Simulation summary

crystal & system & functional & remark & result \\
\hline
the gas-phase ligand exchange SiH(CH3)3 + SiH2Cl2 → SiHCl(CH3)2 + SiH2ClCH3 & - & CCSD(T)//ωB97X-D3(BJ) & not checked against measurements & activation enthalpy at 298 K (from separated reactants, singlet path) 235.4 kJ/mol \\
gas-phase silyl group transfer between Al(CH3)3 and Si2H6 producing Al(SiH3)(CH3)2 and SiH3CH3 & - & PW6B95-D3(BJ)//ωB97X-D3(BJ) & not checked against measurements & activation enthalpy at 298 K (from separated reactants, singlet path) 111.7 kJ/mol \\
gas-phase reaction Ta(NtBu)(NEtMe)3 → Ta(NtBu)(NHMe)(NEtMe)2 + C2H4 & - & ωB97M-V//PBE0-D3(BJ) & not checked against measurements & activation enthalpy at 298 K (one step) 278.2 kJ/mol; Gibbs energy of activation at 298 K and 1 bar (one step) 278 kJ/mol; Gibbs energy of activation at 500 K and 1 bar (one step) 278 kJ/mol; Gibbs energy of activation at 700 K and 1 bar (one step) 278 kJ/mol \\
the gas-phase reaction MoOF4 + cyclo[CH2SiH2CH2SiH2] → MoO(CH2SiH2CH2SiH2F)F3 & second reactant: a molecular model of a carbosilane ring of two Si; surface modeled: a low-k organosilicate & r2SCAN-D4//ωB97X-D3(BJ) (ωB97X-V for some structures) & not checked against measurements & activation enthalpy at 298 K (from separated reactants, singlet path) 87.4 kJ/mol \\